First-principles data

r2SCAN molecular dynamics predicts that a primary knock-on gallium atom in InGaAs2 (indium gallium arsenide) ([0.32 -1 -0.62] kick in CuAu-ordered zinc blende, 144-atom cell, T = 0 K, struck atom bonded to 4 As, 23° from the nearest bond, line passing 1.0 Å from the As atom 2.3 Å ahead) has a peak displacement of the struck atom (20.6 eV recoil) of 3.54 angstrom, a peak displacement of the struck atom (22.6 eV recoil) of 3.84 angstrom and a peak displacement of the struck atom (24.8 eV recoil) of 4.17 angstrom. r2SCAN molecular dynamics gives a primary knock-on phosphorus atom in GaP (gallium phosphide) [F-43m] (struck atom coordinated to 4 Ga, 144 atoms per cell, 0 K, momentum transfer along [-0.08 -1 -0.75], 33° off the direction to a bonded atom, P lying 3.8 Å downrange at a lateral offset of 0.6 Å) a peak displacement of the struck atom (6.91 eV recoil) of 1.51 angstrom, a peak displacement of the struck atom (9.95 eV recoil) of 2.09 angstrom, a peak displacement of the struck atom (11.9 eV recoil) of 2.40 angstrom, a peak displacement of the struck atom (14.3 eV recoil) of 2.73 angstrom, a peak displacement of the struck atom (17.2 eV recoil) of 3.75 angstrom and a peak displacement of the struck atom (18.8 eV recoil) of 5.60 angstrom. r2SCAN molecular dynamics predicts that a primary knock-on oxygen atom in InGaZnO4 (indium gallium zinc oxide) (layered, Ga/Zn-ordered, axes b < a < c, PKA bonded to 1 Ga and 3 In, 182-atom supercell, 0 K, recoil ~3° off [100], 62° from the closest bond direction, impact parameter 0.9 Å to the In atom 3.9 Å ahead) (remark: may be off, as a trajectory didn't conserve energy well) has a peak displacement of the struck atom (14.3 eV recoil) of 4.00 angstrom. r2SCAN molecular dynamics gives a recoiling Se atom in WSe2 (2H polytype, bonded to 3 W, 150-atom cell at 0 K, at r2SCAN+rVV10's lattice, kicked about 3° off [000-1], 128° from pointing at a bonded neighbour, on a line that passes 0.2 Å from the W atom 4.9 Å ahead) a peak displacement of the struck atom (51.4 eV recoil) of 3.53 angstrom. r2SCAN molecular dynamics predicts that a recoiling Sb atom in AlSb [F-43m] (bonded to 4 Al, 144-atom cell at 0 K, kicked about 3° off [-1-1-1], 3° from pointing at a bonded neighbour, on a line that passes 0.1 Å from the Al atom 2.7 Å ahead) has a peak displacement of the struck atom (6.91 eV recoil) of 1.89 angstrom, a peak displacement of the struck atom (8.29 eV recoil) of 2.13 angstrom, a peak displacement of the struck atom (9.09 eV recoil) of 1.70 angstrom, a peak displacement of the struck atom (9.95 eV recoil) of 1.82 angstrom, a peak displacement of the struck atom (10.9 eV recoil) of 1.96 angstrom and a peak displacement of the struck atom (11.9 eV recoil) of 2.14 angstrom. r2SCAN molecular dynamics gives a primary knock-on gallium atom in GaN (gallium nitride) [P6_3mc] (wurtzite (B4), 4-fold coordinated by N, 192-atom box at 0 K, initial momentum tilted about 3° from [10-10] and 59° from the bond vector toward a neighbor, with the N atom 3.7 Å ahead lying 0.6 Å off the recoil axis) a peak displacement of the struck atom (35.7 eV recoil) of 3.65 angstrom, a peak displacement of the struck atom (42.8 eV recoil) of 5.11 angstrom, a peak displacement of the struck atom (46.9 eV recoil) of 4.77 angstrom and a peak displacement of the struck atom (51.4 eV recoil) of 4.82 angstrom. r2SCAN molecular dynamics predicts that a recoiling Al atom in AlF3 (α-AlF3 structure, bonded to 6 F, 176-atom cell at 0 K, kicked along [1 -0.14 -0.86 -0.18], 22° from pointing at a bonded neighbour, on a line that passes 0.5 Å from the F atom 4.1 Å ahead) has a peak displacement of the struck atom (42.8 eV recoil) of 4.10 angstrom, a peak displacement of the struck atom (51.4 eV recoil) of 4.37 angstrom, a peak displacement of the struck atom (56.3 eV recoil) of 4.45 angstrom and a peak displacement of the struck atom (61.6 eV recoil) of 4.53 angstrom.